compound, symmetry, case, theory, remark, result
orthorhombic Ti6MoCo5(010) surface, Cmmm, 6.3 Å thick film, HSE, doubtful, density of states within about 0.2 eV of the Fermi energy 0.401 states/eV per atom
Na4AgI5, R-3m, "(11-20) surface, 8.9 Å film", HSE12, -, electron affinity 2.2 eV